Simulation summary

r²SCAN run on BiMg2RhO6 (R3, no. 146) finished: elastic stiffness constant C15 = 2.4 GPa
r²SCAN run on Er2Cr2C3 (C2/m, no. 12) finished: elastic stiffness constant C44 = 61.9 GPa, elastic stiffness constant C55 = 94.3 GPa, elastic stiffness constant C66 = 102 GPa, elastic stiffness constant C15 = -33.4 GPa, elastic stiffness constant C25 = 11.4 GPa, elastic stiffness constant C35 = 26.9 GPa
r²SCAN run on Sc3RuC4 (C2/m, no. 12) finished: elastic stiffness constant C44 = 131 GPa, elastic stiffness constant C55 = 120 GPa, elastic stiffness constant C66 = 137 GPa, elastic stiffness constant C15 = 15.0 GPa, elastic stiffness constant C25 = 0.1 GPa, elastic stiffness constant C35 = 14.6 GPa
r²SCAN+rVV10 run on Ba6RhN (C2/m) finished: elastic stiffness constant C11 = 33.2 GPa, elastic stiffness constant C12 = 6.8 GPa, elastic stiffness constant C13 = 14.1 GPa, elastic stiffness constant C22 = 17.7 GPa, elastic stiffness constant C23 = 5.2 GPa, elastic stiffness constant C33 = 35.0 GPa